First-principles data

[PBEsol] orthorhombic Cl5CsKNi [Imm2]: mean atomic volume = 29.2 Å³ per atom